Computed values

formula & space group & method & result \\
\hline
monoclinic Ni2Pt2Rh5 & C2/m & r²SCAN & 3d-projected local density of states at the Fermi level per eV per nickel atom 0.90; 4d-projected local density of states at the Fermi level per eV per rhodium atom 1.17; 5d-projected local density of states at the Fermi level per eV per platinum atom 0.67 \\
Ba2Rh2Ga3 & C2/m & r²SCAN & n(Ba 5p) per atom summed over filled states 5.9; occupied Ba 5p band center relative to the Fermi level -13.92 eV; n(Rh 4d) per atom summed over filled states 8.6; occupied Rh 4d band center relative to the Fermi level -2.29 eV; n(Ga 4s) per atom summed over filled states 1.3; occupied Ga 4s band center relative to the Fermi level -6.46 eV \\